DFT results

a-In–Ga–Zn–O with cation ratio In:Ga:Zn = 1:3:6, O atom (bonded to 1 In, 1 Ga and 1 Zn at 1.83 to 2.10 Å), defect-free, quenched sample 7 by HSE06 on r2SCAN geometries (remark: such values missed their lab check; a learned potential made the glass; the sign means little, as η is near 1) -> oxygen-17 quadrupolar coupling C_Q 4.26 MHz